## AlMe2(OiPr) adsorbed on bare Si0.5Ge0.5(100), with buckled dimers (p(2×2)), coverage 0.82 per nm², reacted: split into AlC4H10O (on Ge and Si) and CH3 (on Si), 1 Al-C bond opened
r2SCAN+rVV10 results
remark: this method missed its lab check; one random arrangement of the alloy; counts from the monomer, though the vapour can be largely dimers; other products may be lower
reactive adsorption energy from the gas (negative if exothermic): -3.31 eV

## BCl3 adsorbed on GaN(0001) with OH on 3/4 of the top Ga atoms and H2O on the remaining 1/4, coverage 0.95 per nm², reacted: split into BOHCl2 (with OH from the surface, unbound) and Cl (on Ga), 1 B-Cl bond opened
RPBE-D3//r2SCAN+rVV10 results
remark: not checked against measurements; the slab has an unscreened polarization field; the surface is metastable, as it has a lower form; other products may be lower
reactive adsorption energy from the gas (negative if exothermic): -1.67 eV

## SnCl4 on clean Ir(111), coverage 0.98 per nm², reacted: split into SnCl3 (on Ir) and Cl (on Ir), 1 Sn-Cl bond opened
r2SCAN+rVV10 results
remark: this method missed its lab check; other products may be lower
reactive adsorption energy from the gas (negative if exothermic): -3.38 eV

## AlMe3 adsorbed on bare Si(100), with buckled dimers (p(2×2)), coverage 0.85 per nm², reacted: split into AlC2H6 (on Si) and CH3 (on Si), 1 Al-C bond opened
ωB97M-V//r2SCAN+rVV10 results
remark: the same calculation in r2SCAN+rVV10 missed its lab check; counts from the monomer, though the vapour can be largely dimers
reactive adsorption energy from the gas (negative if exothermic): -2.79 eV

## SiCl4/fluorinated β-Ga2O3(010) (F_t 2.9 nm⁻², F_br 8.7 nm⁻²), coverage 0.73 per nm², reacted: split into SiCl3 (on F) and Cl (on Ga), 1 Si-Cl bond opened
ωB97M-V//r2SCAN+rVV10 results
remark: not checked against measurements; the surface is metastable, as it has a lower form; other products may be lower
reactive adsorption energy from the gas (negative if exothermic): -1.47 eV

## atomic Cl adsorbed on 4H-SiC(0001), with one H on each top Si atom, coverage 1.02 per nm², reacted: HCl (with H from the surface, unbound)
HSE06-D3//r2SCAN+rVV10 results
remark: not checked against measurements; other products may be lower
reactive adsorption energy from the gas (negative if exothermic): -0.88 eV

## HBr adsorbed at the bare (001) face of monoclinic HfO2, coverage 0.95 per nm², reacted: split into Br (on Hf) and H (on O), 1 Br-H bond opened
ωB97M-V//r2SCAN+rVV10 results
remark: not checked against measurements; the surface is metastable, as it has a lower form
reactive adsorption energy from the gas (negative if exothermic): -3.13 eV

## SiMe3(OMe) adsorbed on bare α-Al2O3(0001), coverage 0.73 per nm², reacted: split into SiC3H9O (on Al and O) and CH3 (on Al), 1 Si-C bond opened
HSE06-D3//r2SCAN+rVV10 results
remark: not checked against measurements; other products may be lower
reactive adsorption energy from the gas (negative if exothermic): -2.20 eV

## Si2H6 adsorbed on bare Mo(110), coverage 0.89 per nm², reacted: split into 2 × SiH3 (on Mo), 1 Si-Si bond opened
rev-vdW-DF2 results
remark: the same calculation in r2SCAN+rVV10 missed its lab check; other products may be lower
reactive adsorption energy from the gas (negative if exothermic): -4.54 eV

## ZnMe2 adsorbed on bare RuAl(110), coverage 1.00 per nm², reacted: split into ZnCH3 (on Ru) and CH3 (on Al and Ru), 1 Zn-C bond opened
r2SCAN+rVV10 results
remark: this method missed its lab check; other products may be lower
reactive adsorption energy from the gas (negative if exothermic): -2.27 eV

## atomic H adsorbed on amorphous SiO2 with 4.1 Si-CH3 per nm², coverage 0.69 per nm², reacted: CH4 (with CH3 from the surface, unbound)
ωB97M-V//r2SCAN+rVV10 results
remark: not checked against measurements; one small patch, and a learned potential made the glass; other products may be lower
reactive adsorption energy from the gas (negative if exothermic): -0.64 eV

## H2S on unpassivated AlN(10-10), coverage 1.08 per nm², reacted: split into SH (on Al) and H (on N), 1 S-H bond opened
RPBE-D3//r2SCAN+rVV10 results
remark: not checked against measurements
reactive adsorption energy from the gas (negative if exothermic): -2.76 eV